DFT results

An O atom (bonded to 1 In and 3 Zn; 2.94 Å from the defect) at an O vacancy holding one H (charge -1; as H on metal; the missing O was bonded to 3 In and 1 Zn; nearest metals In at 1.7 Å, Zn at 2.0 Å, Zn at 2.2 Å, Zn at 2.7 Å and Zn at 3.0 Å) in a-InZnO (In:Zn = 1:3) was studied in r²SCAN (remark: not checked against measurements; a learned potential made the glass; it may ionize in a larger cell; metals trap two of the electrons, and in HSE06 such forms are almost never as stable as charge +1; without the cell's charged background, about 0.2 eV higher per unit of positive charge; with the core hole its sign may differ), where its initial-state O 1s binding-energy shift (relative to its element's mean in the defect-free film) equals -0.11 eV and its initial-state O 1s binding-energy shift (relative to the same atom without the defect) equals -0.13 eV.